First-principles data

| Formula | Symmetry | Functional | Remark | Result |
|---|---|---|---|---|
| Ga$_2$La$_3$ | I4/mmm | MACE-MPA-0 (machine-learned potential) | doubtful: it relaxed to a cell whose proportions differ from the given one's by over 8% | Hill-averaged shear modulus G$_H$ 17.51 GPa; Hill-averaged Young's modulus 46.23 GPa; elastic stiffness c11 55.81 GPa; elastic stiffness c12 35.56 GPa; elastic stiffness c13 36.28 GPa; elastic stiffness c33 57.78 GPa |
| Sc4BiSb3Se4 | I4mm | PET-OMat-S (machine-learned potential) | - | Hill-averaged shear modulus G$_H$ 33.29 GPa; Hill-averaged Young's modulus 82.59 GPa; maximum zone-centre phonon frequency ω$_{max}$ of the modelled cell 230.0 cm-1; alloy formation enthalpy from the P4/nmm parent compounds ScSbSe and ScBiSe 1.352 meV per atom; Poisson's ratio (Hill) 0.240; polycrystalline longitudinal sound velocity 4.034 km s⁻¹ |
| TiAg$_2$Fr$_2$Te$_4$ | C222 | PBEsol | - | Hill-averaged shear modulus G$_H$ 12.33 GPa; Hill-averaged Young's modulus 31.20 GPa; maximum zone-centre phonon frequency ω$_{max}$ of the modelled cell 274.9 cm-1; Poisson's ratio (Hill) 0.266; polycrystalline longitudinal sound velocity 2.450 km s⁻¹; S-wave velocity of the polycrystalline material 1.384 km s⁻¹ |
| RhFeBaP$_2$ | I-4m2 | MACE-MPA-0 (machine-learned potential) | - | Hill-averaged shear modulus G$_H$ 40.11 GPa; Hill-averaged Young's modulus 102.5 GPa; elastic stiffness c11 163.8 GPa; elastic stiffness c12 56.16 GPa; elastic stiffness c13 52.46 GPa; elastic stiffness c33 82.42 GPa |
| MnGe$_2$I$_6$ | C2/m | rVV10 | - | Hill-averaged shear modulus G$_H$ 9.60 GPa; Hill-averaged Young's modulus 24.80 GPa; largest on-site spin moment 4.515 μ_B; Poisson's ratio (Hill) 0.291 |
| MgGeAs2 | I-42d | PET-OMAD-S (machine-learned potential) | - | Hill-averaged shear modulus G$_H$ 24.57 GPa; Hill-averaged Young's modulus 64.15 GPa; elastic stiffness c11 82.32 GPa; elastic stiffness c12 45.52 GPa; elastic stiffness c13 43.42 GPa; elastic stiffness c33 68.18 GPa |
| PtSn2S5Se | P3m1 | MACE-MPA-0+D3(BJ) (machine-learned potential) | - | Hill-averaged shear modulus G$_H$ 23.37 GPa; Hill-averaged Young's modulus 59.88 GPa; elastic stiffness c11 143.1 GPa; elastic stiffness c12 54.13 GPa; elastic stiffness c13 21.35 GPa; elastic stiffness c33 36.23 GPa |
| B$_5$N$_4$P | I-4 | PET-OMAD-S (machine-learned potential) | - | Hill-averaged shear modulus G$_H$ 280.0 GPa; Hill-averaged Young's modulus 636.1 GPa; elastic stiffness c11 614.0 GPa; elastic stiffness c12 120.1 GPa; elastic stiffness c13 139.2 GPa; elastic stiffness c33 594.2 GPa |
| Zn$_7$S$_2$Te$_5$ | R3m | Stillinger-Weber (force field) | - | Hill-averaged shear modulus G$_H$ 30.26 GPa; Hill-averaged Young's modulus 80.42 GPa; elastic stiffness c11 136.9 GPa; elastic stiffness c12 67.30 GPa; elastic stiffness c13 49.51 GPa; elastic stiffness c33 108.4 GPa |
| AlIn2GaO4F4 | Cm | SevenNet-0 (machine-learned potential) | - | Hill-averaged shear modulus G$_H$ 34.63 GPa; Hill-averaged Young's modulus 93.77 GPa; maximum zone-centre phonon frequency ω$_{max}$ of the modelled cell 725.0 cm-1; Poisson's ratio (Hill) 0.354; polycrystalline longitudinal sound velocity 5.762 km s⁻¹; S-wave velocity of the polycrystalline material 2.739 km s⁻¹ |
| Pt$_4$V$_3$Ta | I4/mmm | PET-OMAD-S (machine-learned potential) | - | Hill-averaged shear modulus G$_H$ 151.1 GPa; Hill-averaged Young's modulus 376.4 GPa; maximum zone-centre phonon frequency ω$_{max}$ of the modelled cell 267.7 cm-1; alloy formation enthalpy from the P4/mmm parent compounds VPt and TaPt 6.128 meV per atom; Poisson's ratio (Hill) 0.246; polycrystalline longitudinal sound velocity 5.264 km s⁻¹ |
| Bi$_2$GaInS$_2$ | Cm | LDA | - | Hill-averaged shear modulus G$_H$ 12.09 GPa; Hill-averaged Young's modulus 30.94 GPa; Poisson's ratio (Hill) 0.279 |
| CdZnO$_4$ | P2$_1$/c | MACE-MPA-0 (machine-learned potential) | - | Hill-averaged shear modulus G$_H$ 40.21 GPa; Hill-averaged Young's modulus 109.0 GPa; maximum zone-centre phonon frequency ω$_{max}$ of the modelled cell 750.2 cm-1; alloy formation enthalpy from the Pa-3 parent compounds ZnO$_2$ and CdO$_2$ 20.25 meV per atom; Poisson's ratio (Hill) 0.356; polycrystalline longitudinal sound velocity 5.567 km s⁻¹ |
| MgCdZn2S4 | P-42m | SevenNet-0 (machine-learned potential) | - | Hill-averaged shear modulus G$_H$ 23.59 GPa; Hill-averaged Young's modulus 62.75 GPa; elastic stiffness c11 81.02 GPa; elastic stiffness c12 51.91 GPa; elastic stiffness c13 51.98 GPa; elastic stiffness c33 79.41 GPa |
| AlZnAuSc | F-43m | PET-OMAD-S (machine-learned potential) | - | Hill-averaged shear modulus G$_H$ 28.30 GPa; Hill-averaged Young's modulus 77.84 GPa; elastic stiffness c11 119.6 GPa; elastic stiffness c12 96.04 GPa; elastic stiffness c44 50.22 GPa; Poisson's ratio (Hill) 0.375 |
| ZnBa$_2$TeO$_6$ | Fm-3m | PET-OMAD-S (machine-learned potential) | - | Hill-averaged shear modulus G$_H$ 62.94 GPa; Hill-averaged Young's modulus 161.9 GPa; elastic stiffness c11 182.4 GPa; elastic stiffness c12 98.21 GPa; elastic stiffness c44 82.45 GPa; Poisson's ratio (Hill) 0.286 |
| HfGeS | P4/nmm | PET-OMAD-S (machine-learned potential) | - | Hill-averaged shear modulus G$_H$ 75.19 GPa; Hill-averaged Young's modulus 189.5 GPa; elastic stiffness c11 214.7 GPa; elastic stiffness c12 106.4 GPa; elastic stiffness c13 72.91 GPa; elastic stiffness c33 251.9 GPa |
| Bi$_2$CuLa | P4/nmm | PBEsol | - | Hill-averaged shear modulus G$_H$ 31.18 GPa; Hill-averaged Young's modulus 80.70 GPa; elastic stiffness c11 113.5 GPa; elastic stiffness c12 49.50 GPa; elastic stiffness c13 46.56 GPa; elastic stiffness c33 83.77 GPa |
| RuAgZn2 | P4/mmm | MACE-MPA-0 (machine-learned potential) | - | Hill-averaged shear modulus G$_H$ 56.29 GPa; Hill-averaged Young's modulus 148.7 GPa; elastic stiffness c11 213.1 GPa; elastic stiffness c12 78.63 GPa; elastic stiffness c13 124.8 GPa; elastic stiffness c33 164.2 GPa |
| LuHI | R-3m | rVV10 | - | Hill-averaged shear modulus G$_H$ 16.10 GPa; Hill-averaged Young's modulus 41.87 GPa; elastic stiffness c11 84.16 GPa; elastic stiffness c12 36.10 GPa; elastic stiffness c13 11.58 GPa; elastic stiffness c33 48.67 GPa |
| Ga$_2$InAlAs$_3$Sb | Amm2 | PET-OMat-S+D3(BJ) (machine-learned potential) | - | Hill-averaged shear modulus G$_H$ 30.62 GPa; Hill-averaged Young's modulus 77.95 GPa; maximum zone-centre phonon frequency ω$_{max}$ of the modelled cell 323.5 cm-1; alloy formation enthalpy from the Amm2 parent compounds In$_2$Ga$_2$As$_3$Sb and Al$_2$Ga$_2$As$_3$Sb 24.28 meV per atom; Poisson's ratio (Hill) 0.273; empirically estimated Vickers hardness 4.623 GPa |
| Sc$_2$MgN | P6$_3$/mmc | PET-OMat-S (machine-learned potential) | - | Hill-averaged shear modulus G$_H$ 35.83 GPa; Hill-averaged Young's modulus 92.54 GPa; elastic stiffness c11 161.3 GPa; elastic stiffness c12 57.73 GPa; elastic stiffness c13 23.90 GPa; elastic stiffness c33 139.7 GPa |
| I$_2$BrF | C2/m | PET-MAD-S 1.6+D3(BJ) (machine-learned potential) | - | Hill-averaged shear modulus G$_H$ 4.28 GPa; Hill-averaged Young's modulus 10.93 GPa; maximum zone-centre phonon frequency ω$_{max}$ of the modelled cell 399.4 cm-1; alloy formation enthalpy from the Cmcm parent compounds IBr and IF 3.068 meV per atom; Poisson's ratio (Hill) 0.277 |
| Hf$_2$CN$_4$ | P-3m1 | MACE-MPA-0 (machine-learned potential) | - | Hill-averaged shear modulus G$_H$ 38.89 GPa; Hill-averaged Young's modulus 107.7 GPa; elastic stiffness c11 222.6 GPa; elastic stiffness c12 140.9 GPa; elastic stiffness c13 104.5 GPa; elastic stiffness c33 259.8 GPa |
| CsN$_3$ | P4/mmm | SevenNet-l3i5+D3(BJ) (machine-learned potential) | - | Hill-averaged shear modulus G$_H$ 5.90 GPa; Hill-averaged Young's modulus 15.89 GPa; elastic stiffness c11 26.07 GPa; elastic stiffness c12 5.98 GPa; elastic stiffness c13 10.93 GPa; elastic stiffness c33 61.90 GPa |
| GaTlCu$_2$S$_4$ | I-4 | PBEsol | - | Hill-averaged shear modulus G$_H$ 28.77 GPa; Hill-averaged Young's modulus 76.66 GPa; elastic stiffness c11 99.26 GPa; elastic stiffness c12 64.31 GPa; elastic stiffness c13 64.71 GPa; elastic stiffness c33 99.25 GPa |
| W$_2$Ta$_5$ | R-3m | PET-OMAD-S (machine-learned potential) | - | Hill-averaged shear modulus G$_H$ 42.12 GPa; Hill-averaged Young's modulus 118.1 GPa; elastic stiffness c11 255.0 GPa; elastic stiffness c12 176.0 GPa; elastic stiffness c13 166.6 GPa; elastic stiffness c33 271.8 GPa |
| Cu3PSe4 | P-43m | HSE06 | - | Hill-averaged shear modulus G$_H$ 25.80 GPa; Hill-averaged Young's modulus 68.26 GPa; elastic stiffness c11 85.99 GPa; elastic stiffness c12 53.38 GPa; elastic stiffness c44 35.09 GPa; Poisson's ratio (Hill) 0.323 |
| MgCaSe$_2$ | R-3m | PET-MAD-S 1.6 (machine-learned potential) | - | Hill-averaged shear modulus G$_H$ 37.53 GPa; Hill-averaged Young's modulus 92.57 GPa; elastic stiffness c11 104.9 GPa; elastic stiffness c12 33.74 GPa; elastic stiffness c13 34.17 GPa; elastic stiffness c33 106.5 GPa |
| BaAg2GaSn | Imm2 | PET-OMat-S (machine-learned potential) | - | Hill-averaged shear modulus G$_H$ 14.97 GPa; Hill-averaged Young's modulus 40.39 GPa; Poisson's ratio (Hill) 0.349; polycrystalline longitudinal sound velocity 3.059 km s⁻¹; S-wave velocity of the polycrystalline material 1.472 km s⁻¹; Debye characteristic temperature from elastic data 166.2 K |
| Ga$_2$PdPtZr$_2$ | P-6m2 | PET-OMAD-S (machine-learned potential) | - | Hill-averaged shear modulus G$_H$ 47.92 GPa; Hill-averaged Young's modulus 128.2 GPa; elastic stiffness c11 254.2 GPa; elastic stiffness c12 114.6 GPa; elastic stiffness c13 103.1 GPa; elastic stiffness c33 126.3 GPa |
| Na2SrBr4 | C2/m | PBEsol | - | Hill-averaged shear modulus G$_H$ 5.59 GPa; Hill-averaged Young's modulus 14.88 GPa; maximum zone-centre phonon frequency ω$_{max}$ of the modelled cell 173.3 cm-1; Poisson's ratio (Hill) 0.331; polycrystalline longitudinal sound velocity 2.560 km s⁻¹; S-wave velocity of the polycrystalline material 1.288 km s⁻¹ |